{"compound": "molybdenum monophosphide", "space_group": "P-6m2, no. 187", "system": "unsupported 3.02-nm-thick nanosheet with (0001) faces, made, 19 atomic layers, both faces Mo-terminated, with 5.5 N atoms/nm² adsorbed in an ordered layer on the top face, 300 K, current along [11-20], by projection on atomic spheres", "method": "DFT (r2SCAN)", "share of the ballistic conductance (layer 18 from the top, P) [%]": 0.4, "share of the ballistic conductance (layer 19 from the top, Mo) [%]": 11.1}
{"compound": "GeSe2 with an amorphous structure", "system": "reaction Ge-Se + HBr → Ge-Br + H-Se of one molecule with one Ge-Se bond, mean over 3 typical bonds", "method": "r2SCAN on r2SCAN+rVV10 geometries", "remark": "the same calculation in r2SCAN+rVV10 missed its lab check on reaction energies; a learned potential made the glass; at some sites the attacked bond doesn't fully break", "reaction energy (from the free gas and the empty glass, negative if favourable) [eV]": 0.68}
{"compound": "monoclinic HfO2(001), bare and reconstructed", "system": "recoil ejection of Hf from the surface, kick 50° from the outward normal at a random open azimuth to the Hf atom, which has 5 Hf-O bonds to the surface and lies 0.92 Å below the highest atom, 1.06 nm² cell at 0 K, one trajectory after a recoil of 41.04 eV, the departing fragment being the kicked atoms with any ligands that hung on them, less any that have broken away", "method": "r2SCAN molecular dynamics", "remark": "may be off, as the trajectory didn't conserve energy well", "kinetic energy of the departing fragment along the normal (at 12.3 fs) [eV]": 16.02, "kinetic energy of the departing fragment along the normal (at 25.65 fs) [eV]": 13.86, "kinetic energy of the departing fragment along the normal (at 38.64 fs) [eV]": 10.85, "kinetic energy of the departing fragment along the normal (at 54.2 fs) [eV]": 8.54, "kinetic energy of the departing fragment along the normal (at 71 fs) [eV]": 6.30, "kinetic energy of the departing fragment along the normal (at 90.57 fs) [eV]": 5.85}
{"compound": "corundum (aluminum(III) oxide)", "system": "Ir replacing Al, charge -2, spin 1, about C3 symmetry, nucleus: Al with 6 O at 1.78 to 2.00 Å, 3.63 Å from the atom with the most spin, mean of 3 alike", "method": "r2SCAN on HSE06 geometries", "remark": "this charge is never the stable one", "quadrupole coupling eQVzz/h of ²⁷Al [MHz]": -6.56, "net spin on the atom (in its Voronoi cell) [electrons]": 0.002}
{"compound": "reaction Sc(acac)3* → Sc(acac)2* + acac* on Al/Sc-terminated Al3Sc(111) precovered with 15.3 Al per nm²", "system": "2.03 nm² cell, acac: acetylacetonate", "method": "r2SCAN+rVV10//rev-vdW-DF2", "remark": "the same calculation in rev-vdW-DF2 missed its lab check on clean surfaces' barriers; the barrier may be far too high, as the path may not begin at the reactant's lowest pose; the surface itself rearranges; DFT didn't follow the whole path", "energy of the transition state relative to the gas-phase reactant [eV]": -1.40}
{"compound": "Ta at an Zr site in a-ZrB2", "system": "mean over sites", "method": "DFT (r2SCAN)", "remark": "not checked against measurements; a learned potential made the glass", "substitution energy (against bulk Ta and bulk Zr) [eV]": 0.59}
{"compound": "cleavage of one Br atom from adsorbed SiH3Br to form SiH3* and Br* on the Sc/Si termination of ScSi(010) (axes chosen so that c < a < b)", "method": "r2SCAN+rVV10//rev-vdW-DF2", "remark": "the same calculation in rev-vdW-DF2 missed its lab check; the saddle has no imaginary mode on a rigid slab; it probably has a faster way to split; the saddle is mainly another motion than the bond's breaking", "activation barrier from the adsorbed reactant [eV]": 0.02, "energy of the transition state relative to the gas-phase reactant [eV]": -1.75}
{"compound": "4H-carborundum", "system": "pair made of P replacing Si and S replacing C, in its lowest form at each charge", "method": "hybrid DFT (HSE06)", "remark": "the pair may not be bound; not checked against measurements", "transition level above the valence band top at a hydrostatic volume change of -1.5% (+2/+1) [eV]": 1.363, "transition level above the valence band top at a hydrostatic volume change of +1.5% (+2/+1) [eV]": 1.324, "transition level above the valence band top at -2% biaxial strain in the (001) plane (+2/+1) [eV]": 1.321, "transition level above the valence band top at +2% biaxial strain in the (001) plane (+2/+1) [eV]": 1.182, "transition level above the valence band top at -1% strain under uniaxial stress along [100] in the most favourable orientation (+2/+1) [eV]": 1.269, "transition level above the valence band top at +1% strain under uniaxial stress along [100] in the most favourable orientation (+2/+1) [eV]": 1.285}
{"compound": "H transfer from adsorbed Mo(N(CH3)2)4 to the surface to form Mo(CH3NCH2)(N(CH3)2)3* + H* on Mo(321) already covered with 5.4 Si atoms/nm²", "system": "1.67 nm² cell", "method": "harmonic transition-state theory on RPBE//rev-vdW-DF2", "remark": "may be too fast, as any rise to the separated fragments isn't counted; the reactant is unbound in this method, so this means little", "log10 of the forward rate constant in s⁻¹ (200 °C)": 7.1, "log10 of the forward rate constant in s⁻¹ (300 °C)": 8.2, "log10 of the forward rate constant in s⁻¹ (400 °C)": 9.0}
{"compound": "reaction of WCl6 gas with 3 HCHO gas to form solid tungsten, 3 CO(g) and 6 HCl(g)", "method": "ωB97M(2) with measured sublimation enthalpies", "remark": "the same calculation in ωB97M-V missed its lab check", "reaction enthalpy at 298 K [eV]": 0.25}
{"compound": "clean Ti(0001)", "system": "Cl atom (in Cl2Hf; bonded to Hf, and to 2 Ti of the surface; one of 2 alike) of reacted HfCl4 (split into Cl2Hf (on Ti) and 2 × Cl (on Ti)), coverage 0.84 per nm²", "method": "r2SCAN+rVV10", "remark": "other products may be lower", "bond length Cl-Hf [Å]": 2.51, "bond length Cl-Ti (to the surface) [Å]": 2.62, "height above the adsorbate-free surface's top heavy atom [Å]": 2.3}
{"compound": "amorphous SiO2 with 4.1 OH/nm²", "system": "reaction O-H* + O-Cu(hfac)* → (O)2Cu* + Hhfac (later ligand exchange; following O-H* + Cu(hfac)2 → O-Cu(hfac)* + Hhfac; the grafted Cu is bonded to one O and one OH of the surface), 1.45 nm² cell", "method": "r2SCAN+rVV10", "remark": "may be largely strain; one patch of a glass that a learned potential made", "length of the new Cu-O bond in the product [Å]": 1.82}
{"compound": "aqueous reaction of OH⁻ and N(CH3)4⁺ with Si(NH2)(OH)2-N(SiH3)2 (a model cluster for Si3N4) that breaks the Si–N bond", "system": "3 further explicit waters, etchant at 1 mol/L, its parts already together, associative path", "method": "ωB97M-V/SMD//B3LYP-D4", "remark": "this method missed its lab check", "electronic energy of the third intermediate relative to the separated reactants (adduct) [kJ/mol]": -91.4, "electronic energy of the fourth transition state relative to the separated reactants (Si-N breaks and H transfer) [kJ/mol]": -39.4, "electronic energy of the product complex relative to the separated reactants [kJ/mol]": -105.7}
{"compound": "TiN", "space_group": "Fm-3m", "system": "A step (close-packed, with a square microfacet) on the Ti-ended (111) surface, unreconstructed, one layer high, from the vicinal (335) surface with terraces 9.5 Å wide, second lowest-energy edge termination in PBEsol at midway chemical potentials, whose least coordinated atom is Ti with 3 neighbours, with 0.33 more N atoms per period than the crystal and its terraces would have", "method": "DFT (PBEsol)", "remark": "the same calculation in r2SCAN+rVV10 missed its lab check; the unreconstructed terrace may be unstable against steps", "step formation energy per period (chemical potentials midway between the pure elements' limits) [meV]": -402, "step formation energy per length (chemical potentials midway between the pure elements' limits) [meV/Å]": -135.0, "step formation energy per period (Ti-rich, at pure Ti's chemical potential) [meV]": 246, "step formation energy per period (N-rich, at pure N's chemical potential) [meV]": -1050}
{"compound": "dipalladium silicide", "space_group": "P-62m, no. 189", "system": "vacancy-assisted Re migration, on Pd's site, paired with a vacancy of Pd, rich limits set by the pure elements or spontaneous vacancies, ignoring other compounds", "method": "optB86b-vdW on r2SCAN geometries", "remark": "the same calculation in r2SCAN missed its lab check; diffusion in real samples may be far faster", "activation energy of diffusion with equilibrium vacancies (Pd-rich) [eV]": 2.85, "activation energy of diffusion with equilibrium vacancies (Si-rich) [eV]": 1.84}
{"compound": "reaction Al(CH3CH(CH2)CH3)3I* → Al(CH3CH(CH2)CH3)3* + I* on Al-terminated D023-ZrAl3(110)", "method": "harmonic transition-state theory on RPBE//rev-vdW-DF2", "remark": "an adsorbate has partly split; a reactant or product has no intact minimum", "log10 of the forward rate constant in s⁻¹ (200 °C)": 4.4, "log10 of the forward rate constant in s⁻¹ (300 °C)": 5.7, "log10 of the forward rate constant in s⁻¹ (400 °C)": 6.7}
{"compound": "O3* dissociation into O2* + O* on the Ir(111) surface at an acac coverage of 1.9 nm⁻²", "system": "1.61 nm² cell, acac: acetylacetonate", "method": "harmonic transition-state theory on optB88-vdW//rev-vdW-DF2", "remark": "the same calculation in rev-vdW-DF2 missed its lab check on clean surfaces' barriers; no saddle was found on the path", "log10 of the reaction probability per collision from the gas (300 °C, if the layer doesn't block it)": 0.0}
{"compound": "RuSi", "space_group": "Pm-3m", "system": "under a constant hydrostatic pressure of 8 GPa, in tension along [111], other stresses relaxed, stress and strain counted from the hydrostatic state", "method": "DFT (r2SCAN)", "remark": "past the first instability in r2SCAN", "volume change (at 25% tensile strain) [%]": 9.7, "volume change (at 27.5% tensile strain) [%]": 10.6, "volume change (at 30% tensile strain) [%]": 11.5, "volume change (at 32.5% tensile strain) [%]": 12.3}
{"compound": "hydroxylated bixbyite Y2O3(111), with 3.1 bridging OH per nm²", "system": "reaction O-H* + O-Y(C5H5)2* → (O)2Y(C5H5)* + CpH (later ligand exchange; following O-H* + YCp3 → O-Y(C5H5)2* + CpH; the grafted Y is bonded to one O and one OH of the surface), 1.94 nm² cell", "method": "rev-vdW-DF2//r2SCAN+rVV10", "remark": "r2SCAN+rVV10 missed its lab check on barriers", "activation barrier [eV]": 1.63, "reverse barrier (from the adsorbed products) [eV]": 0.14}
{"compound": "a-InGaO (In:Ga = 2:1)", "system": "In atom (bonded to 5 O; 3.48 Å from the defect) at an O vacancy holding one H (charge -1; as H on metal; the missing O was bonded to 2 In and 1 Ga; nearest metals In at 1.6 Å, Ga at 1.8 Å, In at 2.2 Å, In at 3.5 Å and In at 3.5 Å)", "method": "LAK on r2SCAN geometries", "remark": "such values missed their lab check, which had only other elements; a learned potential made the glass; it may ionize in a larger cell; metals trap two of the electrons, and in HSE06 such forms are almost never as stable as charge +1", "quadrupole coupling C_Q of ¹¹⁵In [MHz]": -229}
{"compound": "the aqueous oxidation of the Ge-Si bond of GeH2-Si on an edge of a ten-atom cage cut from silicon and capped with H, as on a (100) face, with Si elsewhere (a cluster model of SiGe) by H2O2", "system": "3 further explicit waters, etchant at 1 mol/L, multistep oxidation", "method": "LC-ωPBE-D3(BJ)/SMD//B3LYP-D4", "remark": "this method missed its lab check", "Gibbs energy of the reactant complex relative to the separated reactants (25 °C) [kJ/mol]": 25.5, "Gibbs energy of the intermediate relative to the separated reactants (with the bond whole, 25 °C) [kJ/mol]": 109.5, "Gibbs energy of the second transition state relative to the separated reactants (Ge-O forms, Ge-Si breaks, O-O breaks and H transfer, 25 °C) [kJ/mol]": 157.5, "Gibbs energy of the product complex relative to the separated reactants (25 °C) [kJ/mol]": -367.4}
{"compound": "amorphous InGaZnO4 with 6.9 OH/nm²", "system": "band of the In-O stretch of OH bonded to Al and In (mixed with the bend of OH bonded to Al and In; the higher in wavenumber of 2 such; one mode per cell) at the reacting site before the step O-H* + O-AlMe2* → (O)2AlMe* + CH4 (earlier: AlMe3 monomer binds at O-H and loses Me as CH4), 1.2 nm² cell", "method": "rev-vdW-DF2", "remark": "not checked against measurements; one small patch, and a learned potential made the glass", "infrared intensity (per cell, field normal to the surface) [km/mol]": 3.8}
{"compound": "ditantalum carbide", "space_group": "P-3m1, no. 164", "system": "Zn replacing Ta, rich limits set by the pure elements or spontaneous vacancies, ignoring other compounds", "method": "optB86b-vdW on r2SCAN geometries", "remark": "not checked against measurements", "solution energy (Ta-rich, Zn from bulk Zn) [eV]": 3.01, "solution energy (C-rich, Zn from bulk Zn) [eV]": 2.02}
{"compound": "InAlP2", "space_group": "P-4m2, no. 115", "system": "As interstitial", "method": "r2SCAN with HSE06 band edges", "remark": "a lower state may be missing", "transition level above valence band (+1/0) [eV]": 1.08, "transition level below conduction band (+1/0) [eV]": 1.19, "transition level above valence band (0/-1) [eV]": 1.58, "transition level below conduction band (0/-1) [eV]": 0.68}